Calculated properties

AlN (aluminum nitride), C–Hf complex (C_N–Hf_Al), charge -1, spin 1/2, about Cs symmetry by PBEsol on HSE06 geometries => N↑ − N↓ summed over all Al atoms 0.42 electrons, N↑ − N↓ summed over all C atoms 0.02 electrons, N↑ − N↓ summed over all Hf atoms 0.22 electrons, N↑ − N↓ summed over all N atoms 0.35 electrons
sapphire (Al2O3), Ir interstitial (Ir_i), charge +2, spin 1/2, about Ci symmetry by r2SCAN on HSE06 geometries => N↑ − N↓ summed over all Al atoms 0.00 electrons, N↑ − N↓ summed over all Ir atoms 0.65 electrons, N↑ − N↓ summed over all O atoms 0.35 electrons